The (110) surface plane of tetragonal Pb3SnSe4 (P4/mmm) (6.1 Å film) was studied in HSE06 hybrid DFT, where its calculated smallest direct gap equals 1.699 eV.
Within vdW-DF2, the (110) surface plane of monoclinic SrSnS2 (P21/m) (8.8 Å film) is found to have a calculated smallest direct gap of 1.014 eV.